Relaxed structures from a DFT study of interstitial Ru at the Frank partial of interstitial type in Si (Fd-3m)

They can include metastable forms and reference structures, such as a clean host or a free molecule. Learned potentials proposed many of the starting structures, and made any amorphous part.

The defect in the dipole's cell (RuSi624), relaxed in r2SCAN:
625
Lattice="20.0514 -20.3168 -0.0005 20.2121 20.3168 -0.0013 0 0 15.3992" pbc="T T T"
Si 25.358 -12.408 0.015
Si 25.37 -10.068 0.049
Si 18.65 -9.759 0.018
Si 14.12 -9.152 0.008
Si 20.897 -9.018 0.035
Si 14.135 -6.761 0.044
Si 18.804 9.02 0.036
Si 25.594 9.173 0.013
Si 21.053 9.769 0.018
Si 14.333 12.399 0.015
Si 27.655 -9.549 0.089
Si 27.649 -7.172 0.096
Si 20.916 -6.668 0.07
Si 29.924 -6.631 0.087
Si 23.194 -5.99 0.085
Si 16.369 -5.894 0.064
Si 29.946 -4.261 0.096
Si 23.23 -3.615 0.118
Si 16.382 -3.515 0.113
Si 25.513 -2.923 0.133
Si 11.798 -2.804 0.119
Si 18.659 -2.738 0.117
Si 21.066 2.748 0.128
Si 27.918 2.802 0.139
Si 23.36 3.522 0.131
Si 16.463 3.603 0.133
Si 23.355 5.905 0.071
Si 16.506 5.979 0.094
Si 9.782 6.55 0.126
Si 18.786 6.668 0.075
Si 25.595 6.772 0.066
Si 12.049 7.128 0.111
Si 12.045 9.506 0.09
Si 14.325 10.053 0.052
Si 25.474 -0.501 0.222
Si 18.702 -0.365 0.175
Si 20.972 0.376 0.165
Si 14.175 2.891 0.162
Si 9.761 4.156 0.173
Si 14.177 0.473 0.274
Si 11.914 -0.293 0.424
Si 27.716 0.247 0.35
Si 8.285 -1.334 1.471
Si 5.997 -1.133 1.598
Si 31.263 1.351 1.585
Si 33.629 -1.098 1.713
Si 5.941 1.127 1.656
Si 33.568 1.165 1.655
Si 3.828 1.953 1.742
Si 37.787 1.985 1.745
Si 22.065 18.35 1.736
Si 19.722 -19.146 1.759
Si 17.563 -15.989 1.844
Si 6.378 -4.758 1.843
Si 8.497 -3.627 1.843
Si 35.756 -1.928 1.768
Si 33.32 4.812 1.849
Si 22.119 16.008 1.838
Si 19.916 19.159 1.756
Si 24.116 -16.067 1.872
Si 19.758 -15.205 1.859
Si 26.443 -13.263 1.941
Si 13.093 -13.177 1.878
Si 19.754 -12.875 1.9
Si 15.276 -12.214 1.893
Si 21.988 -12.156 1.918
Si 15.279 -9.858 1.929
Si 10.814 -9.547 1.896
Si 17.507 -9.012 1.946
Si 10.855 -7.173 1.889
Si 33.317 -4.729 1.893
Si 35.608 -4.238 1.868
Si 31.207 3.68 1.878
Si 6.362 4.731 1.898
Si 28.86 7.242 1.901
Si 22.204 9.029 1.946
Si 28.892 9.617 1.894
Si 24.431 9.89 1.928
Si 17.702 12.156 1.917
Si 24.431 12.249 1.889
Si 19.936 12.884 1.897
Si 26.611 13.234 1.87
Si 13.245 13.258 1.939
Si 19.925 15.217 1.855
Si 28.742 -10.46 2.02
Si 22.003 -9.824 1.957
Si 24.277 -9.212 1.976
Si 31.002 -7.529 2.017
Si 24.288 -6.856 2.006
Si 17.519 -6.651 1.985
Si 26.565 -6.261 2.025
Si 12.98 -6.016 1.971
Si 19.78 -5.885 1.999
Si 26.591 -3.869 2.039
Si 12.967 -3.583 2.034
Si 19.809 -3.522 2.037
Si 28.89 -3.343 2.027
Si 22.095 -2.8 2.048
Si 15.23 -2.73 2.046
Si 19.901 3.528 2.043
Si 19.931 5.893 2.003
Si 26.766 6.014 1.994
Si 13.116 6.198 2.041
Si 22.196 6.665 1.987
Si 15.396 6.824 2.016
Si 8.697 7.481 2.035
Si 15.414 9.188 1.98
Si 17.688 9.819 1.958
Si 10.96 10.415 2.018
Si 22.096 -0.42 2.091
Si 24.347 0.336 2.109
Si 17.574 0.424 2.115
Si 24.54 2.734 2.065
Si 17.609 2.799 2.061
Si 10.796 3.151 2.133
Si 26.852 3.554 2.122
Si 13.077 3.794 2.078
Si 28.764 -0.979 2.169
Si 15.307 -0.337 2.172
Si 10.873 0.716 2.425
Si 8.817 -0.067 3.333
Si 30.532 0.023 3.385
Si 5.018 -1.922 3.546
Si 32.358 -1.538 3.611
Si 7.143 1.595 3.575
Si 34.623 1.976 3.557
Si 20.741 -18.344 3.686
Si 2.861 -1.159 3.651
Si 36.808 -1.134 3.669
Si 2.827 1.154 3.667
Si 36.774 1.181 3.658
Si 18.897 18.359 3.683
Si 20.829 -16.003 3.78
Si 23.047 -15.27 3.8
Si 16.479 -15.211 3.775
Si 23.077 -12.958 3.842
Si 16.44 -12.888 3.815
Si 18.651 -12.095 3.829
Si 11.976 -10.171 3.823
Si 9.707 -6.525 3.806
Si 5.173 -4.21 3.759
Si 9.723 -4.137 3.791
Si 32.234 -3.857 3.811
Si 7.446 3.877 3.82
Si 30.072 4.326 3.837
Si 34.52 4.269 3.768
Si 30.051 6.672 3.817
Si 32.17 7.801 3.809
Si 27.746 10.267 3.822
Si 21.05 12.112 3.826
Si 27.784 12.63 3.799
Si 23.262 12.922 3.81
Si 16.609 12.963 3.838
Si 23.218 15.244 3.768
Si 16.629 15.279 3.795
Si 18.845 16.015 3.775
Si 25.357 -12.408 3.867
Si 25.369 -10.068 3.901
Si 18.651 -9.755 3.869
Si 27.655 -9.548 3.943
Si 14.136 -9.127 3.858
Si 20.897 -9.02 3.885
Si 14.142 -6.745 3.894
Si 20.913 -6.672 3.921
Si 23.189 -6.004 3.936
Si 16.377 -5.884 3.915
Si 23.353 5.907 3.913
Si 16.505 5.979 3.944
Si 18.785 6.668 3.924
Si 25.588 6.785 3.892
Si 18.804 9.02 3.886
Si 25.593 9.182 3.854
Si 12.044 9.507 3.942
Si 21.053 9.77 3.867
Si 14.324 10.054 3.903
Si 14.332 12.399 3.865
Si 27.646 -7.171 3.952
Si 29.916 -6.615 3.958
Si 29.937 -4.235 3.974
Si 23.223 -3.635 3.968
Si 16.387 -3.508 3.963
Si 25.506 -2.958 3.979
Si 11.798 -2.805 3.97
Si 18.666 -2.733 3.969
Si 25.413 -0.541 4.038
Si 18.716 -0.363 4.032
Si 20.992 0.377 4.025
Si 21.06 2.749 3.969
Si 14.174 2.892 4.012
Si 23.346 3.523 3.958
Si 16.462 3.603 3.983
Si 9.76 4.156 4.023
Si 9.782 6.551 3.976
Si 12.048 7.128 3.962
Si 27.712 -0.213 4.095
Si 14.176 0.473 4.125
Si 28.163 2.873 4.075
Si 11.913 -0.293 4.275
Ru 29.364 0.956 5.207
Si 8.286 -1.334 5.322
Si 5.997 -1.134 5.448
Si 33.663 -1.104 5.483
Si 5.941 1.127 5.506
Si 33.689 1.159 5.473
Si 31.496 1.745 5.523
Si 19.725 -19.145 5.606
Si 35.786 -1.928 5.584
Si 3.829 1.953 5.593
Si 37.791 1.988 5.592
Si 22.064 18.35 5.585
Si 19.915 19.16 5.603
Si 24.117 -16.066 5.722
Si 17.563 -15.986 5.697
Si 19.758 -15.203 5.711
Si 13.145 -13.071 5.738
Si 10.857 -7.171 5.743
Si 6.379 -4.758 5.693
Si 33.313 -4.725 5.739
Si 35.607 -4.235 5.715
Si 8.498 -3.626 5.693
Si 6.362 4.731 5.748
Si 33.432 4.954 5.727
Si 28.857 7.255 5.75
Si 24.432 12.248 5.738
Si 19.936 12.885 5.746
Si 26.611 13.234 5.72
Si 19.925 15.217 5.703
Si 22.12 16.009 5.687
Si 26.444 -13.262 5.792
Si 19.756 -12.872 5.752
Si 15.319 -12.157 5.751
Si 21.99 -12.152 5.77
Si 15.302 -9.816 5.783
Si 22.008 -9.819 5.809
Si 10.816 -9.545 5.75
Si 24.283 -9.203 5.83
Si 17.526 -8.987 5.8
Si 17.532 -6.633 5.838
Si 12.981 -6.015 5.824
Si 31.312 3.988 5.788
Si 26.746 6.062 5.824
Si 22.196 6.665 5.832
Si 22.205 9.029 5.794
Si 15.414 9.188 5.829
Si 28.892 9.626 5.751
Si 17.688 9.819 5.807
Si 24.432 9.889 5.776
Si 17.702 12.156 5.766
Si 13.246 13.261 5.788
Si 28.743 -10.458 5.873
Si 31.003 -7.524 5.876
Si 24.298 -6.844 5.86
Si 26.578 -6.241 5.882
Si 19.792 -5.872 5.852
Si 26.604 -3.841 5.911
Si 12.968 -3.583 5.886
Si 19.822 -3.51 5.889
Si 22.111 -2.79 5.9
Si 15.231 -2.73 5.896
Si 24.523 2.748 5.877
Si 17.61 2.8 5.91
Si 19.902 3.528 5.889
Si 26.789 3.624 5.869
Si 13.077 3.794 5.927
Si 19.931 5.893 5.851
Si 13.116 6.198 5.891
Si 15.395 6.824 5.865
Si 8.697 7.482 5.886
Si 10.961 10.419 5.871
Si 28.908 -3.318 5.972
Si 22.146 -0.41 5.951
Si 15.308 -0.337 6.021
Si 24.42 0.347 5.985
Si 17.576 0.424 5.964
Si 10.795 3.151 5.983
Si 10.871 0.716 6.276
Si 28.817 -0.974 6.38
Si 8.815 -0.067 7.185
Si 30.819 0.148 7.202
Si 5.017 -1.922 7.396
Si 32.488 -1.543 7.415
Si 7.14 1.595 7.427
Si 34.648 1.976 7.421
Si 20.741 -18.343 7.537
Si 2.859 -1.159 7.5
Si 36.803 -1.134 7.51
Si 2.827 1.154 7.517
Si 36.794 1.182 7.513
Si 18.893 18.359 7.528
Si 20.831 -16.002 7.631
Si 16.499 -15.207 7.64
Si 5.173 -4.21 7.609
Si 9.722 -4.136 7.642
Si 34.547 4.269 7.639
Si 23.219 15.243 7.617
Si 16.63 15.279 7.642
Si 18.847 16.015 7.623
Si 23.048 -15.268 7.65
Si 23.08 -12.956 7.692
Si 16.449 -12.884 7.673
Si 25.36 -12.404 7.718
Si 18.659 -12.088 7.685
Si 11.963 -10.19 7.681
Si 18.659 -9.748 7.722
Si 14.128 -9.137 7.712
Si 20.906 -9.008 7.738
Si 14.138 -6.75 7.747
Si 9.706 -6.522 7.659
Si 32.233 -3.85 7.656
Si 7.446 3.876 7.67
Si 29.975 4.277 7.691
Si 29.992 6.643 7.688
Si 25.583 6.795 7.744
Si 32.141 7.773 7.665
Si 18.805 9.02 7.734
Si 25.59 9.189 7.708
Si 21.053 9.769 7.715
Si 27.744 10.273 7.677
Si 21.05 12.111 7.675
Si 14.333 12.399 7.713
Si 27.782 12.634 7.652
Si 23.262 12.921 7.659
Si 16.61 12.963 7.687
Si 25.374 -10.063 7.753
Si 27.659 -9.54 7.794
Si 27.656 -7.161 7.806
Si 20.927 -6.657 7.773
Si 29.93 -6.616 7.83
Si 23.206 -5.978 7.788
Si 16.375 -5.886 7.767
Si 23.248 -3.601 7.822
Si 16.387 -3.509 7.814
Si 25.536 -2.903 7.844
Si 11.798 -2.804 7.82
Si 18.667 -2.733 7.818
Si 21.064 2.75 7.814
Si 27.952 2.843 7.796
Si 23.352 3.525 7.798
Si 16.462 3.603 7.832
Si 23.351 5.909 7.76
Si 16.506 5.979 7.793
Si 9.782 6.55 7.826
Si 18.786 6.668 7.772
Si 12.048 7.129 7.812
Si 12.045 9.508 7.794
Si 14.325 10.054 7.752
Si 29.944 -4.238 7.882
Si 25.547 -0.479 7.936
Si 18.721 -0.362 7.878
Si 21.001 0.377 7.87
Si 14.174 2.891 7.861
Si 9.76 4.156 7.873
Si 14.175 0.473 7.973
Si 11.912 -0.293 8.124
Si 27.825 0.266 8.123
Si 8.282 -1.334 9.173
Si 31.356 1.39 9.202
Si 5.992 -1.134 9.3
Si 33.648 1.176 9.313
Si 35.806 -1.933 9.438
Si 33.696 -1.088 9.355
Si 5.936 1.127 9.358
Si 3.823 1.952 9.446
Si 37.8 1.988 9.449
Si 22.061 18.349 9.434
Si 19.731 -19.147 9.46
Si 6.377 -4.757 9.545
Si 8.496 -3.626 9.544
Si 22.121 16.007 9.536
Si 19.911 19.159 9.451
Si 24.117 -16.067 9.572
Si 17.577 -15.986 9.556
Si 19.769 -15.2 9.566
Si 26.444 -13.261 9.642
Si 13.093 -13.177 9.582
Si 19.764 -12.868 9.605
Si 15.277 -12.212 9.599
Si 21.997 -12.146 9.621
Si 15.281 -9.856 9.632
Si 10.812 -9.545 9.605
Si 17.509 -9.008 9.649
Si 10.855 -7.171 9.595
Si 33.319 -4.721 9.584
Si 35.613 -4.238 9.564
Si 31.201 3.693 9.565
Si 6.362 4.731 9.598
Si 33.323 4.814 9.56
Si 28.839 7.261 9.617
Si 22.203 9.03 9.644
Si 28.886 9.632 9.61
Si 24.429 9.892 9.629
Si 17.703 12.155 9.614
Si 24.43 12.25 9.591
Si 19.937 12.884 9.596
Si 26.609 13.236 9.573
Si 13.249 13.263 9.635
Si 19.926 15.216 9.553
Si 28.745 -10.457 9.722
Si 22.016 -9.811 9.659
Si 24.291 -9.189 9.679
Si 31.009 -7.53 9.736
Si 24.311 -6.826 9.71
Si 17.523 -6.648 9.687
Si 26.592 -6.215 9.731
Si 12.979 -6.016 9.675
Si 19.786 -5.879 9.701
Si 12.967 -3.583 9.736
Si 19.818 -3.516 9.738
Si 15.23 -2.73 9.745
Si 24.5 2.744 9.735
Si 19.903 3.529 9.737
Si 26.767 3.6 9.729
Si 19.931 5.893 9.7
Si 26.74 6.05 9.672
Si 13.118 6.195 9.739
Si 22.195 6.665 9.682
Si 15.397 6.823 9.715
Si 8.698 7.483 9.736
Si 15.416 9.187 9.679
Si 17.69 9.818 9.656
Si 10.964 10.415 9.726
Si 26.626 -3.806 9.762
Si 28.904 -3.169 9.811
Si 22.107 -2.79 9.75
Si 22.141 -0.413 9.8
Si 24.414 0.345 9.838
Si 17.576 0.424 9.81
Si 17.611 2.8 9.758
Si 10.797 3.151 9.832
Si 13.079 3.792 9.777
Si 15.308 -0.337 9.869
Si 28.826 -0.722 10.131
Si 10.872 0.716 10.124
Si 8.816 -0.066 11.033
Si 30.849 0.099 11.062
Si 5.009 -1.92 11.248
Si 32.517 -1.571 11.287
Si 7.141 1.595 11.275
Si 34.626 1.953 11.269
Si 20.734 -18.344 11.396
Si 2.85 -1.159 11.354
Si 36.808 -1.136 11.369
Si 2.821 1.153 11.372
Si 36.78 1.178 11.358
Si 18.897 18.358 11.383
Si 20.836 -16.003 11.485
Si 23.052 -15.268 11.501
Si 16.473 -15.219 11.48
Si 23.082 -12.955 11.542
Si 16.437 -12.897 11.519
Si 18.65 -12.095 11.531
Si 11.959 -10.212 11.526
Si 9.704 -6.523 11.51
Si 5.17 -4.208 11.46
Si 9.722 -4.136 11.492
Si 32.243 -3.865 11.509
Si 7.446 3.876 11.519
Si 29.975 4.189 11.512
Si 34.516 4.246 11.474
Si 29.995 6.582 11.518
Si 32.13 7.741 11.509
Si 27.738 10.273 11.533
Si 21.049 12.111 11.526
Si 27.779 12.634 11.505
Si 23.261 12.921 11.512
Si 16.613 12.961 11.536
Si 23.217 15.243 11.47
Si 16.634 15.276 11.492
Si 18.849 16.014 11.473
Si 25.361 -12.401 11.567
Si 25.376 -10.059 11.601
Si 18.654 -9.754 11.57
Si 27.662 -9.536 11.641
Si 14.12 -9.151 11.559
Si 20.902 -9.011 11.586
Si 14.135 -6.761 11.595
Si 20.925 -6.66 11.621
Si 23.204 -5.977 11.637
Si 16.37 -5.893 11.615
Si 23.345 5.909 11.613
Si 16.507 5.979 11.644
Si 18.788 6.668 11.624
Si 25.58 6.783 11.597
Si 18.805 9.02 11.585
Si 25.588 9.18 11.557
Si 12.049 9.496 11.641
Si 21.054 9.768 11.567
Si 14.327 10.053 11.6
Si 14.336 12.4 11.561
Si 27.657 -7.155 11.652
Si 29.922 -6.578 11.662
Si 29.935 -4.179 11.698
Si 23.245 -3.601 11.672
Si 16.383 -3.514 11.662
Si 25.531 -2.895 11.693
Si 11.797 -2.804 11.67
Si 18.661 -2.737 11.666
Si 18.713 -0.365 11.725
Si 20.989 0.376 11.715
Si 21.055 2.749 11.667
Si 27.913 2.827 11.679
Si 14.177 2.891 11.711
Si 23.338 3.526 11.657
Si 16.466 3.603 11.683
Si 9.76 4.155 11.722
Si 9.783 6.549 11.675
Si 12.051 7.121 11.661
Si 25.524 -0.471 11.798
Si 14.175 0.473 11.822
Si 11.912 -0.293 11.973
Si 27.782 0.301 11.963
Si 8.284 -1.332 13.02
Si 5.995 -1.133 13.147
Si 31.362 1.369 13.057
Si 33.703 -1.103 13.229
Si 5.94 1.127 13.207
Si 33.649 1.16 13.177
Si 19.708 -19.146 13.315
Si 35.813 -1.938 13.3
Si 3.829 1.952 13.294
Si 37.768 1.981 13.307
Si 22.052 18.351 13.29
Si 19.899 19.159 13.313
Si 24.119 -16.067 13.422
Si 17.561 -15.993 13.397
Si 19.756 -15.205 13.41
Si 13.087 -13.19 13.429
Si 15.27 -12.22 13.445
Si 10.811 -9.558 13.449
Si 10.854 -7.18 13.442
Si 6.375 -4.754 13.395
Si 33.326 -4.731 13.437
Si 35.617 -4.242 13.415
Si 8.495 -3.624 13.393
Si 31.196 3.67 13.413
Si 6.364 4.731 13.447
Si 33.313 4.801 13.406
Si 24.431 12.244 13.441
Si 19.936 12.885 13.447
Si 26.606 13.239 13.423
Si 19.924 15.217 13.405
Si 22.118 16.01 13.388
Si 26.445 -13.263 13.49
Si 19.756 -12.874 13.451
Si 21.991 -12.15 13.469
Si 15.276 -9.863 13.48
Si 22.011 -9.815 13.507
Si 24.287 -9.194 13.527
Si 17.505 -9.014 13.497
Si 17.519 -6.653 13.535
Si 12.977 -6.021 13.522
Si 19.78 -5.884 13.549
Si 26.735 6.042 13.53
Si 22.198 6.663 13.539
Si 28.849 7.225 13.455
Si 22.204 9.027 13.497
Si 15.415 9.189 13.529
Si 28.89 9.606 13.451
Si 17.689 9.819 13.507
Si 24.432 9.883 13.483
Si 17.702 12.156 13.467
Si 13.251 13.256 13.485
Si 28.744 -10.459 13.568
Si 31.009 -7.535 13.557
Si 24.306 -6.832 13.557
Si 26.587 -6.222 13.577
Si 26.621 -3.815 13.603
Si 12.966 -3.587 13.584
Si 19.81 -3.521 13.587
Si 22.096 -2.795 13.597
Si 15.228 -2.732 13.594
Si 22.113 -0.418 13.647
Si 24.485 2.741 13.595
Si 17.613 2.799 13.611
Si 19.908 3.528 13.595
Si 26.748 3.598 13.601
Si 13.078 3.792 13.627
Si 19.933 5.892 13.553
Si 13.118 6.195 13.591
Si 15.397 6.824 13.565
Si 8.698 7.481 13.584
Si 10.963 10.411 13.561
Si 28.901 -3.177 13.65
Si 15.304 -0.338 13.718
Si 24.372 0.341 13.683
Si 17.57 0.423 13.658
Si 10.797 3.151 13.682
Si 28.817 -0.729 13.935
Si 10.873 0.716 13.974
Si 8.817 -0.066 14.883
Si 30.821 0.105 14.925
Si 5.015 -1.92 15.095
Si 32.487 -1.572 15.147
Si 7.143 1.595 15.125
Si 34.583 1.945 15.15
Si 20.737 -18.345 15.237
Si 2.858 -1.158 15.2
Si 36.784 -1.139 15.242
Si 2.824 1.154 15.217
Si 36.747 1.176 15.225
Si 18.879 18.36 15.246
Si 20.83 -16.004 15.329
Si 23.047 -15.27 15.348
Si 16.47 -15.222 15.325
Si 5.171 -4.207 15.31
Si 9.722 -4.136 15.339
Si 34.514 4.243 15.32
Si 27.782 12.631 15.348
Si 23.217 15.244 15.317
Si 16.631 15.277 15.347
Si 18.846 16.015 15.326
Si 23.078 -12.958 15.39
Si 16.435 -12.899 15.365
Si 18.647 -12.099 15.378
Si 11.959 -10.213 15.374
Si 9.705 -6.523 15.354
Si 32.243 -3.874 15.357
Si 7.447 3.877 15.369
Si 29.982 4.175 15.367
Si 30 6.572 15.369
Si 32.13 7.741 15.356
Si 27.743 10.268 15.372
Si 21.049 12.111 15.376
Si 23.261 12.921 15.36
Si 16.61 12.962 15.389
